{"formula": "the reaction HCO* → CH* + O* on Ni(111)", "xc": "harmonic transition-state theory on rev-vdW-DF2", "remark": "this method missed its lab check on barriers", "log10 kf(200 °C) in s⁻¹": 2.9, "log10 kf(300 °C) in s⁻¹": 4.6, "log10 kf(400 °C) in s⁻¹": 5.8, "log10 kb (s⁻¹ per site, unit coverages) at 300 °C": 0.5}
{"formula": "clean α-Al2O3(0001) slab", "case": "Br atom (bonded to Al of the surface) of reacted HBr (split into Br (on Al) and H (on O)), coverage = 0.73/nm2", "xc": "PBEsol ΔSCF on r2SCAN+rVV10 geometries", "remark": "its lab check passed, but had no case like this; other products may be lower", "Br 3d5/2 binding energy (referenced to the vacuum level of the adsorbate-free surface, calibrated to one measured line) [eV]": 73.98}
{"formula": "wurtzite aluminium nitride", "sg": "No. 186", "case": "As_N center, q = +2, 2 unpaired spins", "xc": "HSE06 hybrid DFT", "remark": "rough, as its electronic state depends on the k-points", "As–Al distance to the 2 nearest Al neighbors [angstrom]": 2.30, "radial force constant kr between As and each of its 2 nearest Al neighbours [eV/Å²]": 9.2, "As–Al distance (3rd nearest Al atom) [angstrom]": 2.40, "As–Al stretching force constant for the 3rd nearest Al atom [eV/Å²]": 5.5, "As–Al distance (4th nearest Al atom) [angstrom]": 2.45, "bond-stretching force constant k between As and its 4th closest Al atom [eV/Å²]": 5.0}
{"formula": "O2 on S's site in free-standing monolayer GaS", "xc": "HSE06 hybrid DFT", "remark": "the defect holds the carrier little better than the perfect sheet does; an unsure charge correction; such values missed their lab check", "(1-/2-) CTL above the VBM [eV]": 3.96, "(1-/2-) CTL below the CBM [eV]": -0.73, "(-1/-2) charge transition level relative to the vacuum level [eV]": -2.81}
{"formula": "breakdown of RuCl2(CO)2* into RuCl2(CO)* and CO* on an Ru(0001) surface carrying a preadsorbed O layer of 9.8 atoms per nm²", "case": "1.02 nm² of surface per periodic cell", "xc": "harmonic transition-state theory on optB88-vdW//rev-vdW-DF2", "remark": "the same calculation in rev-vdW-DF2 missed its lab check on clean surfaces' barriers; the barrier may be too high, as the path starts above the reactants' lowest state", "log10 kf(200 °C) in s⁻¹": 2.4, "log10 kf(300 °C) in s⁻¹": 4.2, "log10 kf(400 °C) in s⁻¹": 5.5}
{"formula": "clean a-HfO2", "case": "etch step *HfBr + HBr(g) → *HfBr-Br + H (on 1 O) (HBr splitting its H-Br bond; once the site has reacted with 1 HBr), simulation cell with a 1.19 nm² cross-section parallel to the surface", "xc": "ωB97M-V//r2SCAN+rVV10", "remark": "not checked against measurements; a barrierless path may exist; a lower path may exist; one patch of a glass that a learned potential made", "activation barrier relative to the adsorbed state [eV]": 0.85, "transition state energy with respect to the separated reactants [eV]": 0.18}
{"formula": "bare (110) face of tungsten", "case": "reaction MoCl5 → MoCl4* + Cl* at a full inhibitor layer of butanethiol (bound by BuSH → C4H9* + S* + ½ H2; 2.7 per nm²), less one molecule per cell,, in-plane cell area 1.48 nm², pressure of the gas 10 Pa", "xc": "transition-state theory on rev-vdW-DF2//r2SCAN+rVV10", "remark": "not checked against measurements; an unconfirmed saddle; with estimated vibrations", "kB T² d ln k/dT for the reaction from the adsorbed state at 400 °C [eV]": 0.66, "log10 of the surface reaction rate constant relative to the adsorbed state, k in s⁻¹, T = 400 °C": 8.3, "log10 of the reverse rate constant in s⁻¹ at 400 °C": 7.0, "log10 of the forward rate per site in s⁻¹ at 400 °C, ignoring the reverse reaction": 4.1}
{"formula": "electron-induced dipolar dissociation of gaseous ZrS2 into S⁻ and ZrS⁺", "xc": "B2GP-PLYP-D3(BJ)//ωB97X-D3(BJ)", "remark": "not checked against measurements", "thermodynamic threshold (T = 0 K) [eV]": 10.01}
{"formula": "calcium disilicide (CaSi2)", "sg": "No. 166", "case": "Si_i center, near-⟨010⟩ Si-Si split interstitial on the Si site", "xc": "r2SCAN meta-GGA", "defect relaxation volume (96-site supercell) [Å3]": 15.8, "Bader net charge of the silicon interstitial [e]": -0.59}
{"formula": "wurtzite AlN containing 33.3 at.% scandium relative to total cations", "case": "(0001) film, 0% biaxial strain, one Al32Sc16N48 SQS", "xc": "r2SCAN+rVV10", "average Born effective charge of Al perpendicular to the c axis [e]": 2.63, "mean transverse (Born) effective charge Z*T of Al for displacement and polarization along c [e]": 2.77, "average Born effective charge of Sc perpendicular to the c axis [e]": 3.00, "mean transverse (Born) effective charge Z*T of Sc for displacement and polarization along c [e]": 3.24, "average Born effective charge of N perpendicular to the c axis [e]": -2.76, "mean transverse (Born) effective charge Z*T of N for displacement and polarization along c [e]": -2.92}
{"formula": "S substituting for Al at the Σ3 (112)[1-10] symmetric tilt grain boundary in CsCl-type IrAl", "case": "substituting on the most compressed Al site, one solute atom per 0.88 nm²", "xc": "r2SCAN meta-GGA", "remark": "not checked against measurements", "segregation energy relative to a substitutional site in bulk IrAl (negative = favorable segregation) [eV]": -0.92}
{"formula": "beta-trisilicon tetranitride", "case": "Sb_Si center, net magnetization 1 μB (q = 0), 0 μB (q = -1), metastable geometry for q = -1", "xc": "r2SCAN meta-GGA", "remark": "one charge is never the lowest (negative U)", "mass-weighted lattice relaxation ΔQ between the 0 and -1 charge states [amu^½ Å]": 2.65, "maximum atomic displacement between charge states 0 and -1 [angstrom]": 0.33}